Computed values

When amorphous indium zinc oxide (In:Zn = 1:5 in atomic ratio) with interstitial hydrogen (charge: 0, H–Zn bonds: 1.67 Å and 1.73 Å, nearest O to H: 2.18 Å) is calculated with r2SCAN (remark: a learned potential made the glass), the Bader net charge on hydrogen is -0.19 e.
We ran r2SCAN on H_i in a-InGaZnO<sub>4</sub> (H attached to both Zn (1.72 Å) and In (2.13 Å), 2.17 Å from the closest O, charge state q = 0) (remark: a learned potential made the glass) and found that its Bader net charge on hydrogen is -0.19 e.